{"formula": "ZnO:S (wurtzite, 2.08% of anion sites substituted)", "case": "fully relaxed Zn₄₈O₄₇S supercell", "xc": "DFT (LDA)", "remark": "not checked against measurements", "electromechanical coupling coefficient k_t² [%]": 7.3}
{"formula": "amorphous mixed oxide of indium, gallium and zinc in the atomic proportions 10:1:1", "case": "O atom (neighbours Zn at 1.93 Å (which has 4 O), In at 2.01 Å (4 O), In at 2.08 Å (6 O)), pristine structure from quench run 4, 1 eV line broadening, absolute energy scale set by the measured peak of ZnO", "xc": "LAK with a full core hole on r²SCAN geometries", "remark": "not checked against measurements; a learned potential made the glass", "O K-edge XAS peak cross-section (1st of 3 peaks) [Mb]": 0.93, "absolute height of the 2nd of 3 peaks in the oxygen K-edge absorption spectrum [Mb]": 0.59, "photoabsorption cross-section σ at the 3rd of 3 O K-edge peaks [Mb]": 0.40}
{"formula": "TiSi", "sg": "#62", "case": "(011) slab, outer planes as cut: Ti2/Si2/Si2/Ti2 at depths of 0.0/0.8/1.4/2.2 Å, axes: 6.5 × 3.6 × 5.0 Å", "xc": "r²SCAN+rVV10//rev-vdW-DF2", "remark": "not checked against measurements", "WF [eV]": 3.6}
{"formula": "NH₃* ⟶ NH₂* + H* at the Al-terminated (110) facet of γ-phase TiAl", "xc": "r²SCAN+rVV10//rev-vdW-DF2", "remark": "the same calculation in rev-vdW-DF2 missed its lab check; the slab's lower magnetic state isn't used", "intrinsic activation energy of the surface step, from the adsorbed reactant [eV]": 1.01, "saddle-point energy with respect to the gaseous reactant [eV]": 0.02}
{"formula": "the gas-phase dissociative electron attachment e⁻ + BrF → Br⁻ + F", "xc": "CCSD(T)//ωB97X-D3(BJ)", "remark": "not checked against measurements", "thermodynamic threshold (T = 0 K) [eV]": -0.77}
{"formula": "W", "sg": "#229", "case": "substitutional Ta impurity (Ta_{W})", "xc": "DFT (r2SCAN)", "relaxation volume V_rel calculated with a supercell of 216 lattice sites [Å³]": 1.7, "minimum interatomic distance between the defect atom and W [Å]": 2.76, "Bader charge of the Ta defect atom [e]": 0.81}
{"formula": "amorphous phase of InGaZnO₄ (270 K/ps quench)", "case": "Zn atom (bonded to 4 O at 1.93 to 2.12 Å), quenched structure 7, no defects", "xc": "DFT (r2SCAN)", "remark": "such values missed their lab check; a learned potential made the glass", "⁶⁷Zn NMR quadrupolar coupling parameter C_Q [MHz]": 26.5, "EFG tensor asymmetry": 0.60}
{"formula": "amorphous In-Zn mixed oxide with a molar In-to-Zn ratio of 1:5", "case": "H atom (of a hydroxyl; nearest O at 0.966 and 2.38 Å; its O has Zn at 1.99 Å (which has 4 O), Zn at 2.04 Å (4 O), Zn at 2.10 Å (5 O)) at interstitial H (charge +1; as a hydroxyl; nearest metals Zn at 2.3 Å, Zn at 2.4 Å, Zn at 2.4 Å, Zn at 2.5 Å and Zn at 2.9 Å)", "xc": "HSE06 on r²SCAN geometries", "remark": "such values missed their lab check, which had only other elements; a learned potential made the glass; includes a lasting rearrangement of the glass", "²H NMR quadrupolar coupling parameter C_Q [MHz]": 0.304, "EFG tensor asymmetry": 0.01}
{"formula": "amorphous In-Ga-Zn oxide (In:Ga:Zn = 3:1:1)", "case": "In atom (with a share of the trapped electrons; neighbours O at 2.16, 2.17, 2.23 and 2.28 Å; nearest metal In at 2.88 Å; 1.66 Å from the defect) at an O vacancy (charge 0; the missing O was bonded to 3 In; nearest metals In at 1.7 Å, In at 1.8 Å, In at 2.2 Å, In at 3.2 Å and Ga at 3.6 Å)", "xc": "HSE06 ΔSCF on r²SCAN geometries", "remark": "not checked against measurements; a learned potential made the glass", "In 3d XPS binding energy shift vs. the mean over In atoms in the defect-free film [eV]": -0.38}
{"formula": "adsorbed CH₃CN on Al/Co-terminated CoAl(110)", "xc": "RPBE//rev-vdW-DF2", "remark": "the same calculation in rev-vdW-DF2 missed its lab check on binding energies", "harmonic free energy of adsorption at 10 Pa and 200 °C [eV]": 0.12, "harmonic free energy of adsorption at 10 Pa and 300 °C [eV]": 0.38, "harmonic free energy of adsorption at 10 Pa and 400 °C [eV]": 0.64}
{"formula": "NbAl3", "sg": "I4/mmm", "case": "(101) surface, outer planes as cut: Nb/Al/Al/Al at depths of 0.0/0.9/1.8/2.6 Å, axes: 3.8 × 3.8 × 8.6 Å", "xc": "optB88-vdW//rev-vdW-DF2", "remark": "not checked against measurements", "specific surface energy (at mid-range chemical potentials) [J/m^2]": 3.2}
{"formula": "GaSb", "case": "Mo-for-Ga substitution (Mo_{Ga})", "xc": "DD-RSH-CAM", "remark": "an unsure finite-size correction", "emission linewidth at room temperature for hole capture by the -1 charge state [eV]": 0.20}
{"formula": "oxygen vacancy near the interface of (0001)-oriented Al₀.₂₅Ga₀.₇₅N with Al₂O₃", "case": "Al₀.₂₅Ga₀.₇₅N(000-1)/a-Al₂O₃, N face, interface 2, 1.1 Å into a-Al₂O₃, site coordinated by 3 Al", "xc": "DFT (r2SCAN)", "remark": "one site in one model; a metastable level in HSE06; a nearby site is lower; a lower state of another sort isn't counted; the defect moves or rebonds away from this site; a lower structure may be missing; the same calculation in HSE06 missed its lab check", "+2/+1 CTL relative to the Al₀.₂₅Ga₀.₇₅N VBM [eV]": 1.20}
{"formula": "B2 ScAl", "sg": "#221", "case": "DFT-r2SCAN optimised crystal structure", "xc": "LAK", "ρλ at constant λ [×10⁻¹⁶ Ω m²]": 20.1}
{"formula": "gaseous GeOCl2", "case": "name: dichlorooxogermanium", "xc": "ωB97M-V//ωB97X-D3(BJ)", "E(cation//cation) − E(cation//neutral) [eV]": -0.51, "anion relaxation energy (E_relaxed − E_neutral geometry) [eV]": -1.53}
{"formula": "perovskite SrZrO3", "case": "stress-free, space group Pnma", "xc": "r²SCAN+rVV10", "remark": "not checked against measurements", "relative contribution of O orbitals to the VB edge": 0.95, "normalised weight w_Zr at the conduction band edge": 0.85, "normalised weight w_Sr at the conduction band edge": 0.08, "normalised weight w_O at the conduction band edge": 0.07}
{"formula": "N vacancy near the interface of Si₃N₄ deposited on the polar faces of GaN", "case": "5.3 Å into amorphous Si₃N₄ from interface 2 (N face, (000-1), of GaN), site bonded to 3 Si, E_F at the GaN VBM, relative to N₂ molecules", "xc": "HISS", "remark": "one site in one model; includes a wider rearrangement of the stack; the defect moves or rebonds away from this site; not checked against measurements", "E^f (q = +1) [eV]": 0.58}
{"formula": "gas-phase dissociative ionization e⁻ + GeH2(NMe2) → GeH2⁺ (as loosely held pieces) + NMe2 + 2 e⁻", "xc": "B2GP-PLYP-D3(BJ)//ωB97X-D3(BJ)", "remark": "not checked against measurements", "thermodynamic threshold (T = 0 K) [eV]": 10.93}
{"formula": "Al₃Ti-on-Al₃Ti(110) thermal ALD (Al-terminated starting surface, TiF₄ pulse, then AlCl₃ pulse, then H₂ pulse)", "case": "doses: 10 Pa for 2 s then 100 Pa for 10 s then 100 Pa for 10 s, with 5 s purges", "xc": "a mean-field microkinetic model on RPBE//rev-vdW-DF2 (worse than guessing on published processes)", "remark": "this model missed its lab check; saturation is unsure, as dense layers rebuild the surface; etching; that may be false, as this functional puts deposition too far uphill; the amount may depend on the film's assumed reach", "net Al loading per cycle at T = 300 °C [atoms/nm²]": -11, "net Ti loading per cycle at T = 300 °C [atoms/nm²]": -3.8, "net Al loading per cycle at T = 400 °C [atoms/nm²]": -11, "net Ti loading per cycle at T = 400 °C [atoms/nm²]": -3.8}
{"formula": "LaIr₄B₄", "sg": "#86", "case": "DFT-r2SCAN optimised crystal structure", "xc": "LAK", "Fermi velocity averaged over the Fermi surface [×10⁵ m/s]": 3.76}
{"formula": "SiBr3CH3 adsorbed on Si-terminated tetragonal WSi2(112)", "xc": "rev-vdW-DF2", "change in zero-point vibrational energy (ZPVE) upon adsorption [eV]": 0.02, "net adsorbate charge (Bader partitioning of the electron density) [e]": -0.02, "adsorption-induced work function shift Δφ for a surface area of 1.24 nm² per adsorbate [eV]": -0.67, "highest-frequency harmonic mode of the adsorbate [cm⁻¹]": 3043}
{"formula": "Si", "case": "Cr–C complex (Crᵢ–C_{Si}), charge 0, spin 2, about Cs symmetry, nucleus: Si with 1 C at 1.94 Å, 3 Si at 2.33 to 2.48 Å and 1 Cr at 2.56 Å, 2.56 Å from the atom with the most spin, mean of 2 alike", "xc": "hybrid DFT (HSE06)", "net spin within the atom's Voronoi cell [electrons]": 0.034, "l = 0 projected spin population in the atom's PAW sphere [electrons]": -0.002, "d contribution to the site's PAW-sphere spin magnetisation [electrons]": 0.007}
{"formula": "polar orthorhombic (Pca21) Hf₀.₅Zr₀.₅O₂ with Ba on 3.12% of the cation sites and compensating vacancies on 1.56% of the O sites", "case": "(111) growth plane, +2% biaxial strain, disorder represented by a single quasi-random Zr₁₆Hf₁₅BaO₆₃ supercell", "xc": "r²SCAN+rVV10", "effective coordination of O atoms": 3.3, "average bond length of O [Å]": 2.145}
{"formula": "the third intermediate in the aqueous cleavage of the Si-O bond of Si(OSiH3)2F-OSiH3 (a cluster model of SiO2) by F⁻ with NH4⁺", "case": "3 further explicit waters, etchant at 1 mol/L, its parts already together, associative path; at this point: adduct", "xc": "B3LYP-D4/C-PCM", "d(Si–O) for the bond to the leaving group [Å]": 1.753}
{"formula": "adsorbed CH₂CHCHC on Ir(111)", "xc": "optB88-vdW//rev-vdW-DF2", "remark": "the same calculation in rev-vdW-DF2 missed its lab check", "E_f (vs. CH₄(g), H₂(g)) [eV]": 3.21}
{"formula": "Mo3Si", "sg": "Pm-3n", "case": "free-standing 0.48 nm diameter [100] nanowire, 6 atoms per repeat, as Mo4Si2, 300 K, current along the wire", "xc": "DFT (r2SCAN)", "remark": "not checked against measurements", "G_ball (ΔE_F = -0.2 eV) [G₀]": 3.15, "G_ball (ΔE_F = -0.1 eV) [G₀]": 0.293, "G_ball (ΔE_F = +0.1 eV) [G₀]": 0.298, "G_ball (ΔE_F = +0.2 eV) [G₀]": 1.97}
{"formula": "an isolated pair of neutral Co and Ta atoms", "case": "lowest electronic state found, head-on collision, by centre-of-mass energy", "xc": "scalar-relativistic CCSD(T)", "remark": "not checked against measurements; lacks spin-orbit coupling, which matters here", "closest-approach distance at 3 eV [Å]": 1.555, "closest-approach distance at 10 eV [Å]": 1.420, "closest-approach distance at 30 eV [Å]": 1.254, "closest-approach distance at 100 eV [Å]": 1.040}
{"formula": "a-TiO₂ with a surface OH coverage of 4.1 per nm²", "case": "reaction HfCp(OMe)3 → Hf(C5H5)(OMe)2* + OMe* (HfCp(OMe)3 = (cyclopentadienyl)trimethoxohafnium), surface cell area 1.46 nm²", "xc": "HSE06-D3(BJ)//r²SCAN+rVV10", "remark": "not checked against measurements; one patch of a glass that a learned potential made", "ΔE, separated reactants → adsorbed products [eV]": -1.72}
{"formula": "hydroxyl-terminated α-Al₂O₃(0001) (15.3 μ-OH/nm²)", "case": "band of the O-H stretch of hydrogen-bonded OH bonded to two Al (the higher in wavenumber of 2 such; one mode per cell) at the reacting site after the step O-H* + MoCl5 → O-MoCl4* + HCl, 1.4 nm² surface cell", "xc": "r²SCAN+rVV10", "remark": "the product may have lower forms", "average length of the stretching bonds [Å]": 0.969, "longitudinal Cartesian force constant between the bonded atoms [eV/Å²]": 45.3, "HB length (H...O) [Å]": 1.98}
{"formula": "amorphous ZrO2", "case": "reaction Zr-O + H2 → Zr-H + H-O of one molecule with one Zr-O bond, at one 2.02 Å bond picked as typical, with the attacked Zr bonded to 7 O, and the leaving O to 3 Zr at angles of 107° and 145° to the bond", "xc": "PBE0-D3(BJ) on r²SCAN+rVV10 geometries", "remark": "barely checked against measurements; a learned potential made the glass; other bonds change too; probably about 0.2 eV too low, to judge by coupled cluster on molecules; the search is unsure in glasses with a metal; the attacked bond doesn't fully break", "E_TS (vs. free gas + empty glass) [eV]": 2.01}
{"formula": "gaseous Al(N(CH3)2)2(hfac)", "case": "10 Pa in 100 Pa of N2, hfac: hexafluoroacetylacetonate", "xc": "unimolecular rate theory on ωB97M(2)//PBE0-D3(BJ)", "remark": "the same calculation in ωB97M-V missed its lab check on main-group rates", "log10 of the upper limit to the total single-step unimolecular decomposition rate in s⁻¹ at 100 °C": -18.6, "log10 of the upper limit to the total single-step unimolecular decomposition rate in s⁻¹ at 200 °C": -11.9, "log10 of the upper limit to the total single-step unimolecular decomposition rate in s⁻¹ at 300 °C": -7.3, "log10 of the upper limit to the total single-step unimolecular decomposition rate in s⁻¹ at 400 °C": -3.5, "temperature for an upper-limit total one-step unimolecular decomposition rate of 0.01 s⁻¹ [°C]": 450}
{"formula": "gas-phase reaction InCl3(NH2Me) → InCl3 + MeNH2", "xc": "CCSD(T)//PBE0-D3(BJ)", "bond dissociation enthalpy (BDE) at 298 K [kJ mol⁻¹]": 137.2}